DFT results

Calculations on the (10-11) surface of La2Rh3Ir (R-3m) (ending in half a plane of Rh over La) with r2SCAN yield an E_vac − E_F of 2.68 eV. With r2SCAN, we obtain for a (110)-oriented surface of indium sulfide (InS) (I4/mmm) (terminated by InS over InS) a surface energy γ of 0.29 J/m^2. With r2SCAN+rVV10 with HSE06 band edges, we obtain for Cl_O in BiO(NO3) (Pcca) (4c (0, 0.51, 0.25)) (remark: further charges may be stable) an emission FWHM at 300 K for hole capture in charge state -1 of 0.67 eV. With r2SCAN+rVV10 with HSE06 band edges, we obtain for Si_Al in lithium aluminum telluride (LiAlTe2) (I-42d) (under the most favorable growth conditions for the defect) a formation energy for E_F in the middle of the band gap of 0.90 eV. With HSE06, we obtain for As on Te's site next to Cl on Te's site in zinc-blende CdTe (F-43m) a pair binding energy for As_Te^{-} + Cl_Te^{+} → (As_Te-Cl_Te)^{0} (positive = bound) of 0.38 eV. Calculations on Li_Ga in beta-Ga2O3 (C2/m) with HSE06 (remark: another spin is within 0.1 eV) yield a magnetic moment (q = +1) of 3 μB. Calculations on a dilute solid solution of niobium in C54 TiGe2 (Fddd) with r2SCAN (remark: it replaces Ti; with a chemical potential of -1.33 eV for the replaced atom) yield a heat of solution with respect to the pure elemental solute of -1.18 eV. With r2SCAN, we obtain for a disordered solid solution of Sr4Hf0.286Ti2.714O10 (I4/mmm) an enthalpy of formation of -3.42 eV per atom. Calculations on Cd_Ag in silver cadmium gallium sulfide (AgCd2GaS4) (I-42m) (under the most favorable growth conditions for the defect) with r2SCAN with HSE06 band edges yield a formation energy E_f of the defect with charge +1 for a Fermi level at the top of the valence band of -1.17 eV and a formation energy E_f of the defect with charge 0 for a Fermi level at the top of the valence band of 0.90 eV. Calculations on the (210) pyrite-type MgTe2 surface (terminated by half a plane of Te over half a plane of Mg, half a plane of Te and Te) with r2SCAN+rVV10 yield a surface energy γ of 0.55 J/m^2. Calculations on a (12-32)-oriented surface of barium lanthanum indium oxide (Ba3LaInO6) (R-3c) (terminated by half a plane of La2O2 over O, Ba and 2 O) with r2SCAN yield a position of filled surface states above the valence band edge of 0.10 eV, a depth of empty surface states below the conduction band minimum of 0.64 eV and an isotropic surface stress f (tensile positive) of 0.5 N/m. Calculations on a (011)-oriented surface of barium lanthanum bismuth sulfide (BaLaBi2S6) (P2_1/c) (terminated by S over S, from the bulk band edges) with HSE06 yield an ionization energy of 5.23 eV. Calculations on the (010) C2H2AgClN2S2 surface (P2_12_12_1) (terminated by H (out of NH) over Cl, S, AgC, N (out of NH) and C) with r2SCAN+rVV10 yield an isotropic surface stress f (tensile positive) of -0.1 N/m. Calculations on the (10-10) surface of Ba3Si6O12N2 (P-3) (ending in Si over O, from the bulk band edges) with r2SCAN yield an ionization energy of 6.18 eV. Calculations on the (10-14) surface of KLuS2 (R-3m) (ending in S over KLu, from the bulk band edges) with HSE06 yield an ionization energy of 5.29 eV. Calculations on a (11-20)-oriented surface of cobalt tin oxide (CoSnO3) (R3c) (terminated by O over O and O) with r2SCAN+U yield a position of filled surface states above the valence band edge of 0.55 eV, a depth of empty surface states below the conduction band minimum of 0.11 eV and an isotropic surface stress f (tensile positive) of 1.5 N/m. Calculations on Te_Ga in gallium aluminum telluride (GaAlTe3) (Cc) with HSE06 (remark: further charges may be stable) yield an ε(3+/+) − E_v of 0.10 eV, an E_c − ε(3+/+) of 1.30 eV, an ε(+/0) − E_v of 0.44 eV, an E_c − ε(+/0) of 0.97 eV, an ε(0/-) − E_v of 0.51 eV and an E_c − ε(0/-) of 0.89 eV. Calculations on a (101)-oriented surface of thallium copper sulfide (TlCu4S3) (P4/mmm) (terminated by half a plane of Tl over Cu) with r2SCAN yield an isotropic surface stress f (tensile positive) of 0.0 N/m. Calculations on Al_i in sillimanite (Al2SiO5) with r2SCAN with HSE06 band edges (remark: further charges may be stable) yield an emission FWHM at 300 K for hole capture in charge state +2 of 0.94 eV. With r2SCAN with HSE06 band edges, we obtain for S_F in yttrium fluoride (YF3) (P6_3/m) (under the most favorable growth conditions for the defect) (remark: further charges may be stable) a formation energy E_f of the defect with charge +3 for a Fermi level at the top of the valence band of -7.47 eV, a formation energy E_f of the defect with charge +2 for a Fermi level at the top of the valence band of -4.81 eV, a formation energy E_f of the defect with charge +1 for a Fermi level at the top of the valence band of -1.58 eV, a formation energy E_f of the defect with charge 0 for a Fermi level at the top of the valence band of 2.52 eV and a formation energy E_f of the defect with charge -1 for a Fermi level at the top of the valence band of 7.73 eV. With r2SCAN, we obtain for a disordered solid solution of BeSSe (63.1% Se) (F-43m) a mean separation between nearest-neighbor beryllium and sulfur atoms of 2.13 Å and a mean separation between nearest-neighbor beryllium and selenium atoms of 2.22 Å. Calculations on a (001)-oriented surface of copper zinc gallium telluride (CuZn2GaTe4) (I-42m) (terminated by half a plane of Zn over 2 Te) with r2SCAN+rVV10 yield an outward relaxation of surface Zn atoms relative to the slab center of -1.39 Å. Calculations on the (01-12) surface of Ba4HfRu3O12 (R-3m) (ending in BaO over BaO2) with r2SCAN yield a surface energy γ of 1.02 J/m^2. With HSE06, we obtain for a disordered solid solution of AgAl(Te0.375S0.625)2 (I-42d) a calculated band gap in the presence of spin-orbit coupling of 2.08 eV. Calculations on Ni_Mg in magnesium zinc sulfide (MgZn3S4) (P-43m) with r2SCAN with HSE06 band edges yield an ε(+/0) − E_v of 0.62 eV, an E_c − ε(+/0) of 2.95 eV, an ε(0/-) − E_v of 2.56 eV and an E_c − ε(0/-) of 1.01 eV. Calculations on interstitial Ti in BaTi4O9 (Pmmn) (in the growth that favours it most) with r2SCAN with HSE06 band edges (remark: further charges may be stable) yield a formation energy for E_F in the middle of the band gap of -3.35 eV. With r2SCAN+rVV10, we obtain for a (20-1)-oriented surface of Ba-Ni-Au compound Ba3NiAu (C2/m) (terminated by Ba over Ba, Ba and Ni) a cleavage energy E_cl of 38.0 meV Å⁻² and an isotropic surface stress f (tensile positive) of 0.1 N/m. Calculations on neutral Va_Co in zirconium cobalt silicide (Zr2CoSi2) (C2/m) (Co-rich regime) with r2SCAN yield an unrelaxed defect formation energy of 1.87 eV and a total magnetic moment change ΔM of 1.7 μB. Calculations on the (110) surface of CaZrSiO5 (C2/c) (ending in O over CaSiO, O and O, from the bulk band edges) with r2SCAN yield an electron affinity χ of 1.95 eV. With HSE06, we obtain for the (11-1) Cd2Ge2AsP3 surface (C2) (terminated by P over Ge, from the bulk band edges) an ionization energy of 5.52 eV. Calculations on O vacancy in AlWO4 (C2/m) (site 8j at 0.15 0.25 0.3, in the growth that favours it most) with r2SCAN with HSE06 band edges (remark: further charges may be stable) yield a formation energy E_f of the defect with charge +2 for a Fermi level at the top of the valence band of -0.73 eV. Calculations on Pt on Si's site next to interstitial C in diamond cubic Si (Fd-3m) with HSE06 (remark: Pt_Si–C_i can rearrange into a lower defect; at or just beyond a band edge in HSE06) yield an ε(-/2-) − E_v of 1.16 eV and an E_c − ε(-/2-) of -0.02 eV.